Calculations on PbVO3 (Pm-3m) (on the lattice of PbSbO3) with PW91 yield a density of states within about 0.2 eV of the Fermi level of 0.475 states/eV per atom, a spin polarisation near the Fermi level of 100 % and a largest spin moment on one atom of 1.325 μB.